* As2 La2 Mn1 O2 Zn1 (#115): BLYP calculated bandgap 0.91 eV